## Pt2SnS2TeSe3 (space group Cm)
r²SCAN+D3(BJ) results
average distance from Se to its 3 nearest neighbors: 2.562 angstrom
average distance from Te to its 3 nearest neighbors: 2.632 angstrom

## Zn3PbTeSe2S (space group Pm)
DFT-HSE06 results
average distance from Se to its 3 nearest neighbors: 2.574 angstrom
average distance from S to its 3 nearest neighbors: 2.343 angstrom

## As4Se3SBr4 (space group Cm)
HSE06+D3 results
average distance from Se to its 3 nearest neighbors: 2.580 angstrom
average distance from S to its 3 nearest neighbors: 2.437 angstrom